Simulation summary

the protonolysis reaction Al(CH₃)₂Cl(g) + PH₃(g) → Al(CH₃)(PH₂)Cl(g) + CH₄(g) was studied in ωB97X-D3(BJ), where its length of the reacting Al–C bond in the first reactant equals 1.94 Å, its Mayer bond order in reactant 1 of the Al–C bond involved in the reaction equals 1.10, its net charge on the Al atom in reactant 1 by Hirshfeld partitioning equals 0.58 e, its reacting H-P bond distance in reactant 2 equals 1.42 Å and its MBO(H–P) for the reacting bond in the second reactant equals 0.98. Within r²SCAN on HSE06 geometries, B on Si's site next to N on O's site in HfSiO4 in I41/amd (charge -1, spin 1/2, about Cs symmetry, nucleus: O with 1 Si at 1.62 Å and 2 Hf at 2.11 to 2.25 Å, 2.86 Å from the atom with the most spin, mean of 2 alike) (remark: the sign means little, as η is near 1) is found to have a ¹⁷O quadrupole coupling constant of -2.76 MHz. Within r2SCAN, an O atom (bonded to 4 In; 3.22 Å from the defect) at an O vacancy holding one H (charge -1; as H on metal; the missing O was bonded to 3 In; nearest metals In at 1.7 Å, In at 1.9 Å, In at 2.3 Å, Zn at 3.0 Å and In at 3.8 Å) in amorphous oxide of In and Zn in the atomic ratio 5:1 (remark: not checked against measurements; a learned potential made the glass; it may ionize in a larger cell; metals trap two of the electrons, and in HSE06 such forms are almost never as stable as charge +1; without the cell's charged background, about 0.2 eV higher per unit of positive charge; with the core hole its sign may differ) is found to have an O 1s binding energy shift in the initial-state approximation, relative to the O mean in the pristine film of -0.02 eV and an initial-state O 1s core-level binding energy shift relative to the same atom in the defect-free structure of -0.18 eV. α-In₂Se₃-prototype In₂S₃ bilayer (top layer fourfold side up, bottom layer fourfold side down) sliding from AbBcA BaCcB to AbBcA CbAaC (+4% equibiaxial strain, bottom-up stacking notation, uppercase anions) was studied in r²SCAN+rVV10 (remark: not checked against measurements; a change to the β form may be easier than sliding), where its sliding energy barrier equals 30.05 meV per unit cell and its areal sliding energy barrier equals 2.145 meV Å⁻². The Nb–H complex (Nb(Hf)–Hᵢ) in monoclinic HfO₂ (spin magnetic moments of 0 and 1 μB in charge states 0 and -1, respectively) was studied in HSE06 (remark: such barriers missed their lab check, and real ones can be far lower), where its classical electron capture barrier at charge 0 from the configuration coordinate diagram equals 0.08 eV and its Marcus-theory energy barrier to electron capture, initial charge 0 equals 0.08 eV. The Mn–Si complex (Mn(Ga)–Si(Ga)) in hexagonal GaN (charge 0, spin 5/2, about Cs symmetry, nucleus: Mn with 4 N at 2.07 to 2.13 Å, part of the defect and with the most spin) was studied in DD-PBE0 on HSE06 geometries, where its ∫(ρ↑ − ρ↓) dV over the atom's Voronoi cell equals 4.534 electrons. Within HSE06, a Si-for-B substitution in cubic BN (charge 0, spin 1/2, about C3v symmetry, nucleus: B with 4 N at 1.54 to 1.58 Å, 2.62 Å from the atom with the most spin, mean of 3 alike) (remark: this charge is never the stable one; the cell is far too small for this state; in a test radical the isotropic part was over 25% off the all-electron value) is found to have a smallest-magnitude principal value of the ¹¹B hyperfine tensor of -0.52 MHz, an intermediate-magnitude principal value of A(¹¹B) of -0.60 MHz, a boron-11 HFC principal value (largest in magnitude) of 1.41 MHz and a core-polarization correction to the ¹¹B Fermi-contact hyperfine coupling of -0.80 MHz. Within r2SCAN, silver impurity at the CSL Σ3 (112)[11̄0] symmetric tilt boundary in face-centred cubic rhodium (Rh substitutional site, 1.4 Å off the boundary plane, 1 solute/0.71 nm²) (remark: this method missed its lab check) is found to have an impurity segregation energy with respect to the substitutional position in bulk Rh (negative = attractive) of -0.03 eV.